gas-phase dissociative electron attachment e⁻ + Ge(OH)(acac) → Ge(OH)⁻ + acac, acac: acetylacetonato / r2SCAN-D4//ωB97X-D3(BJ) (remark: not checked against measurements) / thermochemical threshold Eth(0 K): 3.30 eV
dissociative electron attachment to gas-phase MnI(CO)3 yielding I⁻ and Mn(CO)3 / PBE0-D3(BJ)//ωB97X-D3(BJ) (remark: not checked against measurements; the double hybrid and the other functionals disagree; a ground state's spin is unsure) / thermochemical threshold Eth(0 K): -0.25 eV
the gas-phase dissociative ionization e⁻ + TMDSO → CH3SiH(O)CH3 + SiHMe2⁺ + 2 e⁻, parent molecule: 1,1,3,3-tetramethyldisiloxane / r2SCAN-D4//ωB97X-D3(BJ) (remark: not checked against measurements) / thermochemical threshold Eth(0 K): 12.27 eV
gas-phase dissociative electron attachment e⁻ + InMe2(NMe3) → InMe(NMe3) + CH3⁻ / B2GP-PLYP-D3(BJ)//ωB97X-D3(BJ) (remark: not checked against measurements) / thermochemical threshold Eth(0 K): 1.24 eV
dissociative electron attachment to gas-phase PtCl4 yielding Cl⁻ and PtCl3 / r2SCAN-D4//ωB97X-D3(BJ) (remark: not checked against measurements) / thermochemical threshold Eth(0 K): -1.32 eV
gas-phase ion-pair formation e⁻ + IrCp(OH2) → Ir(OH2)⁺ + Cp⁻ + e⁻ / PBE0-D3(BJ)//ωB97X-D3(BJ) (remark: not checked against measurements; includes a large, rough spin-orbit shift; a ground state's spin is unsure) / thermochemical threshold Eth(0 K): 9.03 eV
gas-phase dissociative electron attachment e⁻ + SnH3Ph → SnH3 + Ph⁻ / r2SCAN-D4//ωB97X-D3(BJ) (remark: not checked against measurements) / thermochemical threshold Eth(0 K): 2.15 eV
gas-phase ion-pair formation e⁻ + BiPh3 → BiPh2⁺ + Ph⁻ + e⁻ / ωB97M-V//ωB97X-D3(BJ) (remark: not checked against measurements) / thermochemical threshold Eth(0 K): 8.31 eV
gas-phase electron-impact dissociative ionization AuCl(PH3) + e⁻ → Cl⁺ + Au(PH3) + 2e⁻ / PBE0-D3(BJ)//ωB97X-D3(BJ) (remark: not checked against measurements) / thermochemical threshold Eth(0 K): 17.40 eV
gas-phase ion-pair formation e⁻ + SiMe(OH)3 → SiMe(OH)2⁺ + OH⁻ + e⁻ / PBE0-D3(BJ)//ωB97X-D3(BJ) (remark: not checked against measurements) / thermochemical threshold Eth(0 K): 10.38 eV
electron-attachment-induced fragmentation of vapor-phase COI2 into CI2⁻ and neutral O / r2SCAN-D4//ωB97X-D3(BJ) (remark: not checked against measurements) / thermochemical threshold Eth(0 K): 5.10 eV
dissociative electron attachment to gas-phase HfOBr2 yielding Br⁻ and HfOBr / CCSD(T)//ωB97X-D3(BJ) (remark: not checked against measurements) / thermochemical threshold Eth(0 K): 1.06 eV
the gas-phase dissociative ionization e⁻ + Si(OMe)4 → Si(OMe)3⁺ + OCH3 + 2 e⁻ / r2SCAN-D4//ωB97X-D3(BJ) (remark: not checked against measurements) / thermochemical threshold Eth(0 K): 11.17 eV
gas-phase ion-pair formation e⁻ + GeMe3Et → GeMe3⁺ + C2H5⁻ + e⁻ / B2GP-PLYP-D3(BJ)//ωB97X-D3(BJ) (remark: not checked against measurements) / thermochemical threshold Eth(0 K): 9.85 eV
electron-impact cracking of HfCl2Br gas to HfCl2⁺ + Br + 2e⁻ / CCSD(T)//ωB97X-D3(BJ) (remark: not checked against measurements) / thermochemical threshold Eth(0 K): 12.02 eV
gas-phase ion-pair formation e⁻ + SiCpCl → SiCl⁺ + Cp⁻ + e⁻ / PBE0-D3(BJ)//ωB97X-D3(BJ) (remark: not checked against measurements) / thermochemical threshold Eth(0 K): 8.91 eV
fragmentation of an isolated TiCl2(NH2)2 molecule into TiCl2(NH2)⁻ and NH2 upon electron attachment / PBE0-D3(BJ)//ωB97X-D3(BJ) (remark: not checked against measurements) / thermochemical threshold Eth(0 K): 2.10 eV
gas-phase dissociative electron attachment e⁻ + BMe2(OEt) → BMe2⁻ + OEt / PBE0-D3(BJ)//ωB97X-D3(BJ) (remark: not checked against measurements; a structure keeps a stray imaginary mode) / thermochemical threshold Eth(0 K): 5.67 eV
electron-attachment-induced fragmentation of vapor-phase SbO2(OH) into SbO(OH)⁻ and neutral O / B2GP-PLYP-D3(BJ)//ωB97X-D3(BJ) (remark: not checked against measurements) / thermochemical threshold Eth(0 K): 0.93 eV
the gas-phase ion-pair formation e⁻ + Ti(NEtMe) → Ti⁻ + NEtMe⁺ (rearranged) + e⁻ / B2GP-PLYP-D3(BJ)//ωB97X-D3(BJ) (remark: not checked against measurements; a ground state's spin is unsure) / thermochemical threshold Eth(0 K): 8.01 eV
gas-phase dissociative ionization e⁻ + WO2Et2 → W(O)Et2 + O⁺ + 2 e⁻ / PBE0-D3(BJ)//ωB97X-D3(BJ) (remark: not checked against measurements; a ground state's spin is unsure) / thermochemical threshold Eth(0 K): 21.39 eV
electron-attachment-induced fragmentation of vapor-phase MoS3 into MoS2⁻ and neutral S / ωB97M-V//ωB97X-D3(BJ) (remark: not checked against measurements; unsure, as CCSD(T) disagrees) / thermochemical threshold Eth(0 K): 1.32 eV
gas-phase electron-impact dissociative ionization InH(NH3) + e⁻ → H⁺ + In(NH3) + 2e⁻ / ωB97M-V//ωB97X-D3(BJ) (remark: not checked against measurements) / thermochemical threshold Eth(0 K): 16.05 eV
gas-phase ion-pair formation e⁻ + SiCl3(NEt2) → SiCl2(NEt2)⁺ + Cl⁻ + e⁻ / r2SCAN-D4//ωB97X-D3(BJ) (remark: not checked against measurements) / thermochemical threshold Eth(0 K): 7.63 eV
the gas-phase ion-pair formation e⁻ + AlF3(PMe3) → AlF2(PMe3)⁺ + F⁻ + e⁻ / ωB97M-V//ωB97X-D3(BJ) (remark: not checked against measurements) / thermochemical threshold Eth(0 K): 9.29 eV
BCl2⁻ + AsH3⁺ ion-pair channel of gas-phase BCl2(AsH3) under electron impact / r2SCAN-D4//ωB97X-D3(BJ) (remark: not checked against measurements) / thermochemical threshold Eth(0 K): 9.09 eV
electron-induced heterolysis HfF2(NH2) → HfF2⁺ + NH2⁻ in the gas phase / CCSD(T)//ωB97X-D3(BJ) (remark: not checked against measurements) / thermochemical threshold Eth(0 K): 11.38 eV
dissociative electron ionization of gaseous C5F10O to CF3, rearranged CF3CFC(O)CF3⁺ and 2e⁻, parent molecule: perfluoro(3-methyl-2-butanone) / ωB97M-V//ωB97X-D3(BJ) / thermochemical threshold Eth(0 K): 13.49 eV
electron-attachment-induced fragmentation of vapor-phase IrI4 into IrI3⁻ and neutral I / r2SCAN-D4//ωB97X-D3(BJ) (remark: not checked against measurements; a ground state's spin is unsure) / thermochemical threshold Eth(0 K): -1.26 eV
gas-phase dissociative ionization e⁻ + BCl2(StBu) → BCl(StBu) + Cl⁺ + 2 e⁻ / PBE0-D3(BJ)//ωB97X-D3(BJ) (remark: not checked against measurements) / thermochemical threshold Eth(0 K): 17.83 eV
CH2NH2⁺ + CH2NH2 + 2e⁻ channel in electron ionization of gaseous H2NCH2CH2NH2, parent molecule: ethylenediamine / PBE0-D3(BJ)//ωB97X-D3(BJ) / thermochemical threshold Eth(0 K): 9.41 eV
SO2(OH)⁻ + CF3⁺ ion-pair channel of gas-phase CF3SO3H under electron impact, parent molecule: trifluoromethanesulfonic acid / CCSD(T)//ωB97X-D3(BJ) (remark: not checked against measurements) / thermochemical threshold Eth(0 K): 8.70 eV